amorphous SiO2 with 4.1 OH groups/nm², N atom (in a molecule with no bond to the surface; bonded to 3 H; accepting an H bond from O, donating an H bond to O) of intact adsorbed NH3, adsorption density 0.69 nm⁻² by r2SCAN ΔSCF on r2SCAN+rVV10 geometries (remark: not checked against measurements; one small patch, and a learned potential made the glass; the surface is metastable, as it has a lower form) → shift in N 1s core ionisation energy relative to nitrogen attached to 3 H in NH3 gas 0.14 eV, initial-state part of BE(N 1s) − BE(1s of N bonded to 3 H in NH3 gas) 1.32 eV, core-hole screening part of the N 1s CLS relative to N coordinated to 3 H in an isolated NH3 molecule -1.18 eV
NH2- and NH-covered beta-phase Si3N4(0001) (6.0 and 6.0 per nm², respectively), N atom (in ClH7HfN3Si; bonded to H, Si and Hf) of the adsorbed product of the step Hf-N-H* + SiH2Cl2 → Hf-N-SiH2Cl* + HCl (earlier: HfCl4 binds at N-H and loses Cl as HCl, then NH3 replaces the grafted group's Cl with NH2, releasing HCl (three times)), adsorption density 0.67 nm⁻² by HSE06 ΔSCF on r2SCAN+rVV10 geometries (remark: not checked against measurements; the product may have lower forms) → shift in N 1s core ionisation energy relative to nitrogen attached to 3 H in NH3 gas -5.58 eV